Q: What does vdW-DF-cx+U+SOC give for CaBi₂ZrO₆ (calcium bismuth zirconium oxide) (space group R-3)?
A: The orientationally averaged effective hole mass (harmonic average) is 1.423 m_0.